{"formula": "HfSiO4", "sg": "Cmmm", "case": "neutral Si vacancy, 24-atom cell, from the pure elements", "xc": "PBEsol", "E_form [eV]": 12.6}
{"formula": "Al2LaO6Y", "sg": "R32", "case": "neutral Y_La defect, 40 atoms per supercell, pure elements as reference", "xc": "PBE", "remark": "doubtful: it includes the strain energy of another functional's geometry", "E_form [eV]": -0.4}